Simulation summary

Within r2SCAN meta-GGA, ordered IrNiGe0.5Si0.5 [P4mm] is found to have a cell volume per atom of 12.7 A^3/atom.

ordered SrS0.25Se0.75 [R-3m] was studied in GW (G0W0 from r2SCAN), where its computed electronic band gap equals 3.75 eV.